compound  space group  theory  remark  result
Mn5Co2Al  P4/nmm  r²SCAN  not an altermagnet  spin polarisation of a current along its best direction 0.00 %; largest altermagnetic splitting 0.00 eV; mean altermagnetic splitting 0.000 eV
ScTiPt2  Pmm2  r²SCAN  -  density 11.64 g/cm³; energy above competing phases 13 meV/atom; cohesive energy 6.18 eV/atom; states at Fermi level 0.39 per eV per atom
NbMn  Pm-3m  r²SCAN  -  shear modulus 106 GPa; Young's modulus 277 GPa
TiWB2  Pmc2_1  r²SCAN  -  magnetic moment 0.00 μB per atom